Calculated properties

Formula  Symmetry  Case  Functional  Remark  Result
Al3CoLa3Si2  -  (10-10) thin film, around 12 Å in thickness, indices relative to the ordered structure's axes, outermost La exchanged for Y  DFT-PBEsol  -  electron work function 3.30 eV
Zn2Mg3STe4  Cm  -  DFT-PBEsol  -  a-axis lattice constant 7.482 Å; unit-cell parameter b 4.333 Å; c lattice constant 18.09 Å; density 4.267 g/cc; average nearest-neighbor distance 2.620 Å; average nearest-neighbor distance around Zn (CN = 4) 2.602 Å
VMo  -  (001) film, about 12 Å thick ({100} on the underlying cubic axes), with W for the outermost Mo  DFT (LDA)  -  electron work function 4.50 eV
BiCoZr3  P2_1/m  (0 0 1) slab, slab thickness = 13.9 Å  DFT-PBEsol  -  average DOS within approximately ±0.2 eV of the Fermi level 0.979 states/eV per atom
RhAl8  I4/mmm  (001) surface, 7.9 Å film  DFT-r2SCAN  -  average nearest-neighbor distance 2.632 Å; slab thickness between the outermost nuclei 6.180 Å; smallest interatomic separation 2.487 Å
SrPtCuZn  R3m  neutral Zn-on-Pt antisite, 32-atom cell, from the pure elements  SevenNet-l3i5 (machine-learned potential)  -  ΔE_f 1.24 eV
TiCoAl2  R-3m  (11-20) surface, 6.9 Å film  PET-OMat-S (machine-learned potential)  -  surface energy γ 1.52 J/m2
Pd2Pt5Sc  I4/mmm  neutral Pt_Pd defect, vs. pure elements, 32 atoms/cell  DFT-r2SCAN  -  ΔE_f 0.03 eV
RuSmGe  P4/nmm  (1 0 0) slab, slab thickness = 8.5 Å  DFT-PBEsol  -  average nearest-neighbor distance 2.585 Å; slab thickness between the outermost nuclei 6.698 Å; smallest interatomic separation 2.439 Å
Sn3Sb2As  I4/mmm  (100) surface, 8.5 Å film  DFT-r2SCAN  -  surface energy γ 0.36 J/m2
ZnMo3  Pm-3n  vanadium-on-molybdenum substitution, on 1 of 24 sublattice sites  DFT-PBEsol  -  substitution energy -0.03 eV
Ni2Pt3Co  Cmmm  (0 1 0) slab, slab thickness = 11.4 Å  DFT-PBEsol  -  surface energy γ 2.53 J/m2
Cu2V  I4/mmm  (1 0 0) slab, slab thickness = 8.8 Å  AM05  doubtful  electron work function 3.88 eV
NbO  Pm-3m  -  PBEsol+DMFT  -  maximum PM-phase persistent d-shell moment 0.134 Bohr magnetons; largest equal-time local magnetic moment of any d shell 1.581 Bohr magnetons
Cu3AgCo  R3m  -  DFT-PBEsol  -  average DOS within approximately ±0.4 eV of the Fermi level 0.610 states/eV per atom; electron spin polarization in an energy window around E_F -47.76 %; largest atomic spin magnetic moment 1.586 Bohr magnetons
AlZnCuNi  P4mm  Pb_Al defect, on 1 of 8 sublattice sites  DFT-PBEsol  -  average DOS within approximately ±0.4 eV of the Fermi level 0.351 states/eV per atom
full-Heusler AlAu2Sc  -  Pb_Al defect, on 1 of 8 sublattice sites  PET-OMAD-S (machine-learned potential)  -  substitution energy 0.98 eV
AlNiRh2  Fm-3m  (1 1 0) slab, slab thickness = 6.2 Å  DFT-HSE06  -  average DOS within approximately ±0.2 eV of the Fermi level 0.298 states/eV per atom; electron spin polarization in an energy window around E_F -19.87 %; largest atomic spin magnetic moment 1.367 Bohr magnetons
CuHf2Ge  P2_1/m  (0 1 0) slab, slab thickness = 7.5 Å  DFT-r2SCAN  -  surface energy γ 2.06 J/m2
ZnCoIr  I4mm  Fe_Co defect, on 1 of 9 sublattice sites  DFT-PBEsol  -  average DOS within approximately ±0.4 eV of the Fermi level 0.992 states/eV per atom; electron spin polarization in an energy window around E_F -5.54 %; total spin magnetic moment of the cell 11.95 Bohr magnetons; largest atomic spin magnetic moment 2.192 Bohr magnetons
KMnVF6  P312  (11-20) surface, 10.9 Å film  r2SCAN+rVV10  -  net spin moment 0.78 μB/atom
Cu8AuNi2  C2/m  (0 0 1) slab, slab thickness = 16.5 Å  DFT-HSE06  doubtful: it includes the strain energy of another functional's geometry  surface energy γ 1.86 J/m2
AuNiTi2  P4mm  -  DFT-HSE06  doubtful: it includes the strain energy of another functional's geometry  formation energy per atom -0.35 eV atom⁻¹
Al2S2Te  C2/m  -  TASK  -  electron effective mass m* 0.64 m₀
SnMoSe4  Cm  neutral Mo vacancy, 36-atom cell  rVV10  -  average DOS within approximately ±0.4 eV of the Fermi level 0.447 states/eV per atom
AuNi2La2  Cmmm  -  r2SCAN+rVV10  -  volume 21.1 Å³/atom
Ni3Pt2Co  Cm  (0 1 0) slab, slab thickness = 6.6 Å  DFT-PBEsol  -  net spin moment 0.82 μB/atom
Rh3MnSc2  Cmmm  (0 1 0) slab, slab thickness = 19.7 Å  DFT-r2SCAN  doubtful: it includes the strain energy of another functional's geometry  surface energy γ 1.88 J/m2
Ni2Pt2Fe  R3m  -  PET-OMat-S (machine-learned potential)  -  formation energy per atom -0.06 eV atom⁻¹
ordered ScSe0.25S0.75  Pm-3m  neutral Va_Se defect, vs. pure elements, 32 atoms/cell  AM05  doubtful: it includes the strain energy of another functional's geometry  ΔE_f 3.37 eV
In4Cu2Sr3  C2/m  (1 1 0) slab, slab thickness = 12.9 Å  AM05  doubtful: it includes the strain energy of another functional's geometry  surface energy γ 0.84 J/m2
NiBa3N2O  P4/mmm  -  LC-ωPBE  -  computed largest E_g near the Fermi energy 6.091 eV; computed HOMO-LUMO energy gap ΔE_HL 6.091 eV; largest atomic spin magnetic moment 1.237 Bohr magnetons